DFT results

r²SCAN+rVV10 gives the band of the Si-H stretch of SiH bonded to three Si (2 modes per cell) at the reacting site before the step Si-H* + HfI4 → Si-HfI3* + HI on Si(100)-(2×1):H with one H bonded to each Si of every dimer (A_cell = 1.2 nm²) an intensity-weighted band centre (harmonic) of 2156 cm⁻¹, an anharmonic wavenumber ν̃_anh (Morse approximation) of 2075 cm⁻¹ and a ν̃_harm with H replaced by ²H of 1551 cm⁻¹.